Simulation summary

SevenNet-0 (machine-learned potential) predicts that VCrRh10 (space group Cm) has a mean atomic volume of 14 Å^3/atom. rVV10 predicts that In at the Ge position (site 2 of 2) in Sn2Ge4Te7 (space group R-3m) (1 in every 16 substituted) has an energy of substitution of -0.4 eV.